| Crystal | Space group | System | Theory | Result |
|---|---|---|---|---|
| RuCoSi2 | P2_1 | (100) surface, d_slab = 9.2 Å | DFT-LDA | density of states within about 0.2 eV of the Fermi energy 0.510 states/eV per atom; maximum atom-resolved spin moment 0.001 μ_B |
| ordered Hf0.5Zr0.5O2 | Pmmn | (100) surface, d_slab = 7.1 Å | DFT-LDA | electron affinity χ 2.67 eV |